Crystal  Space group  Method  net spin moment [μ_B/atom]
HfTiMoO<sub>6</sub>  P4<sub>2</sub>nm, tetragonal  r²SCAN+U  0.00
RbK2PbF8 (rubidium potassium lead fluoride)  P2/m, monoclinic  DFT-r2SCAN  0.00
Ta<sub>2</sub>VS<sub>6</sub>  C2/m, monoclinic  r²SCAN+rVV10  0.00
BaSrCrSnO<sub>6</sub>  F-43m, cubic  r²SCAN+U  0.20
La<sub>3</sub>Ni<sub>7</sub>Rh<sub>2</sub>  R-3m, rhombohedral  DFT-r2SCAN  0.19
RbMgFeF<sub>6</sub>  Imma, orthorhombic  r²SCAN+U  0.00
PdH<sub>2</sub>S<sub>4</sub>O<sub>14</sub>  P2<sub>1</sub>/c, monoclinic  r²SCAN+rVV10  0.10
U<sub>4</sub>RuPt  P1, triclinic  DFT-r2SCAN  0.00